Compound  Symmetry  Functional  Result
Sc4PtAu3  Pmm2  DFT-r2SCAN  electric field gradient Vzz at Pt -14.1 ×10²¹ V/m²; ηQ(Pt) 0.88
Ba4Pt  Cmce  r²SCAN+rVV10  electric field gradient Vzz at Pt 8.77 ×10²¹ V/m²; ηQ(Pt) 0.63
Ni2PtCu5  I4/mmm  r²SCAN + SOC  magnetic anisotropy constant K -0.017 MJ/m³; magnetic anisotropy ΔE -0.0050 meV per magnetic atom
C21H15NS2  P-1  r²SCAN+rVV10 shifted to the HSE06 gap  Abbe number 5.4
SrZnC  C2/m  DFT-r2SCAN  T_lum (film thickness 10 nm) 53 %
Ca3Pu2TiN6  Cm  DFT-r2SCAN  atomisation energy per atom 5.32 eV per atom; theoretical density 7.33 g/cc
Mg2Pt2In  P4/mbm  DFT-r2SCAN  electric field gradient Vzz at Pt -13.0 ×10²¹ V/m²; ηQ(Pt) 0.13
YScCoRu  F-43m  r²SCAN + SOC  magnetic anisotropy constant K -0.090 MJ/m³; magnetic anisotropy ΔE -0.040 meV per magnetic atom